Calculated properties

At the binary-encounter-Bethe (BEB) theory on Hartree-Fock orbitals with an ωB97M-V threshold level, gaseous Rh(OH)3 (name: trihydroxorhodium) (remark: not checked against measurements; Hartree-Fock's electronic state may differ from DFT's) shows a total electron impact ionisation cross-section at 70 eV of 9.55 Å², a total electron impact ionisation cross-section at 100 eV of 9.85 Å², a total electron impact ionisation cross-section at 200 eV of 8.58 Å², a total electron impact ionisation cross-section at 500 eV of 5.44 Å² and a total electron impact ionisation cross-section at 1000 eV of 3.40 Å².

According to binary-encounter-Bethe (BEB) theory on Hartree-Fock orbitals with an ωB97M-V threshold, gaseous AsH(vinyl) (name: hydrido(vinyl)arsenic) (remark: not checked against measurements) has a total electron impact ionisation cross-section at 70 eV of 9.18 Å², a total electron impact ionisation cross-section at 100 eV of 8.65 Å², a total electron impact ionisation cross-section at 200 eV of 6.55 Å², a total electron impact ionisation cross-section at 500 eV of 3.70 Å² and a total electron impact ionisation cross-section at 1000 eV of 2.21 Å².

At the binary-encounter-Bethe (BEB) theory on Hartree-Fock orbitals with an ωB97M-V threshold level, gaseous MoH(CO)5 (name: pentacarbonylhydridomolybdenum) (remark: not checked against measurements; its ionization threshold is unsure; Hartree-Fock's electronic state may differ from DFT's) shows a total electron impact ionisation cross-section at 70 eV of 17.2 Å², a total electron impact ionisation cross-section at 100 eV of 17.6 Å², a total electron impact ionisation cross-section at 200 eV of 15.0 Å², a total electron impact ionisation cross-section at 500 eV of 9.31 Å² and a total electron impact ionisation cross-section at 1000 eV of 5.79 Å².

At the binary-encounter-Bethe (BEB) theory on Hartree-Fock orbitals with an ωB97M-V threshold level, gaseous IrCl3 (name: iridium trichloride) (remark: not checked against measurements; Hartree-Fock's electronic state may differ from DFT's) shows a total electron impact ionisation cross-section at 70 eV of 13.4 Å², a total electron impact ionisation cross-section at 100 eV of 13.1 Å², a total electron impact ionisation cross-section at 200 eV of 10.4 Å², a total electron impact ionisation cross-section at 500 eV of 6.15 Å² and a total electron impact ionisation cross-section at 1000 eV of 3.73 Å².

At the binary-encounter-Bethe (BEB) theory on Hartree-Fock orbitals with an ωB97M-V threshold level, gaseous SO(OH) (name: hydroxooxosulfur) (remark: not checked against measurements) shows a total electron impact ionisation cross-section at 70 eV of 5.66 Å², a total electron impact ionisation cross-section at 100 eV of 5.78 Å², a total electron impact ionisation cross-section at 200 eV of 4.90 Å², a total electron impact ionisation cross-section at 500 eV of 3.03 Å² and a total electron impact ionisation cross-section at 1000 eV of 1.87 Å².

According to binary-encounter-Bethe (BEB) theory on Hartree-Fock orbitals with an ωB97M-V threshold, gaseous AuMe(C2H4) (name: (ethylene)(methyl)gold) (remark: not checked against measurements; Hartree-Fock's electronic state may differ from DFT's) has a total electron impact ionisation cross-section at 70 eV of 14.1 Å², a total electron impact ionisation cross-section at 100 eV of 13.8 Å², a total electron impact ionisation cross-section at 200 eV of 11.1 Å², a total electron impact ionisation cross-section at 500 eV of 6.65 Å² and a total electron impact ionisation cross-section at 1000 eV of 4.06 Å².

At the binary-encounter-Bethe (BEB) theory on Hartree-Fock orbitals with an ωB97M-V threshold level, gaseous GeCl2(OH) (name: dichloro(hydroxo)germanium) (remark: not checked against measurements) shows a total electron impact ionisation cross-section at 70 eV of 10.5 Å², a total electron impact ionisation cross-section at 100 eV of 10.2 Å², a total electron impact ionisation cross-section at 200 eV of 8.05 Å², a total electron impact ionisation cross-section at 500 eV of 4.69 Å² and a total electron impact ionisation cross-section at 1000 eV of 2.83 Å².

According to binary-encounter-Bethe (BEB) theory on Hartree-Fock orbitals with an ωB97M-V threshold, gaseous GaMe2(dmp) (name: (3-dimethylaminopropyl)dimethylgallium) (remark: not checked against measurements) has a total electron impact ionisation cross-section at 70 eV of 24.1 Å², a total electron impact ionisation cross-section at 100 eV of 23.6 Å², a total electron impact ionisation cross-section at 200 eV of 18.9 Å², a total electron impact ionisation cross-section at 500 eV of 11.3 Å² and a total electron impact ionisation cross-section at 1000 eV of 6.91 Å².

According to binary-encounter-Bethe (BEB) theory on Hartree-Fock orbitals with an ωB97M-V threshold, gaseous MoClBr3 (name: tribromochloromolybdenum) (remark: not checked against measurements; Hartree-Fock's electronic state may differ from DFT's) has a total electron impact ionisation cross-section at 70 eV of 18.2 Å², a total electron impact ionisation cross-section at 100 eV of 17.3 Å², a total electron impact ionisation cross-section at 200 eV of 13.3 Å², a total electron impact ionisation cross-section at 500 eV of 7.63 Å² and a total electron impact ionisation cross-section at 1000 eV of 4.58 Å².

At the binary-encounter-Bethe (BEB) theory on Hartree-Fock orbitals with an ωB97M-V threshold level, gaseous RhCl(CO)2 (name: dicarbonylchlororhodium) (remark: not checked against measurements; Hartree-Fock's electronic state may differ from DFT's) shows a total electron impact ionisation cross-section at 70 eV of 12.7 Å², a total electron impact ionisation cross-section at 100 eV of 12.8 Å², a total electron impact ionisation cross-section at 200 eV of 10.7 Å², a total electron impact ionisation cross-section at 500 eV of 6.61 Å² and a total electron impact ionisation cross-section at 1000 eV of 4.09 Å².

At the binary-encounter-Bethe (BEB) theory on Hartree-Fock orbitals with an ωB97M-V threshold level, gaseous RuI2(CO)3 (name: tricarbonyldiiodoruthenium) (remark: not checked against measurements; its ionization threshold is unsure; Hartree-Fock's electronic state may differ from DFT's) shows a total electron impact ionisation cross-section at 70 eV of 21.4 Å², a total electron impact ionisation cross-section at 100 eV of 20.7 Å², a total electron impact ionisation cross-section at 200 eV of 16.5 Å², a total electron impact ionisation cross-section at 500 eV of 9.76 Å² and a total electron impact ionisation cross-section at 1000 eV of 5.95 Å².

According to binary-encounter-Bethe (BEB) theory on Hartree-Fock orbitals with an ωB97M-V threshold, gaseous InMe2(CH2tBu) (name: dimethyl(neopentyl)indium) (remark: not checked against measurements) has a total electron impact ionisation cross-section at 70 eV of 23.5 Å², a total electron impact ionisation cross-section at 100 eV of 22.9 Å², a total electron impact ionisation cross-section at 200 eV of 18.2 Å², a total electron impact ionisation cross-section at 500 eV of 10.8 Å² and a total electron impact ionisation cross-section at 1000 eV of 6.58 Å².

According to binary-encounter-Bethe (BEB) theory on Hartree-Fock orbitals with an ωB97M-V threshold, gaseous Ge2H4 (name: digermene) (remark: not checked against measurements) has a total electron impact ionisation cross-section at 70 eV of 9.14 Å², a total electron impact ionisation cross-section at 100 eV of 8.25 Å², a total electron impact ionisation cross-section at 200 eV of 5.88 Å², a total electron impact ionisation cross-section at 500 eV of 3.18 Å² and a total electron impact ionisation cross-section at 1000 eV of 1.86 Å².

At the binary-encounter-Bethe (BEB) theory on Hartree-Fock orbitals with an ωB97M-V threshold level, gaseous MoCl4Br (name: bromotetrachloromolybdenum) (remark: not checked against measurements; its ionization threshold is unsure; Hartree-Fock's electronic state may differ from DFT's) shows a total electron impact ionisation cross-section at 70 eV of 19.2 Å², a total electron impact ionisation cross-section at 100 eV of 18.5 Å², a total electron impact ionisation cross-section at 200 eV of 14.5 Å², a total electron impact ionisation cross-section at 500 eV of 8.39 Å² and a total electron impact ionisation cross-section at 1000 eV of 5.05 Å².

At the binary-encounter-Bethe (BEB) theory on Hartree-Fock orbitals with an ωB97M-V threshold level, gaseous Mg(NH2)(OtBu) (name: amido(tert-butoxo)magnesium) (remark: not checked against measurements) shows a total electron impact ionisation cross-section at 70 eV of 17.4 Å², a total electron impact ionisation cross-section at 100 eV of 17.0 Å², a total electron impact ionisation cross-section at 200 eV of 13.5 Å², a total electron impact ionisation cross-section at 500 eV of 7.97 Å² and a total electron impact ionisation cross-section at 1000 eV of 4.83 Å².

According to binary-encounter-Bethe (BEB) theory on Hartree-Fock orbitals with an ωB97M-V threshold, gaseous SiF(NH2) (name: amidofluorosilicon) (remark: not checked against measurements) has a total electron impact ionisation cross-section at 70 eV of 6.24 Å², a total electron impact ionisation cross-section at 100 eV of 6.18 Å², a total electron impact ionisation cross-section at 200 eV of 5.06 Å², a total electron impact ionisation cross-section at 500 eV of 3.06 Å² and a total electron impact ionisation cross-section at 1000 eV of 1.88 Å².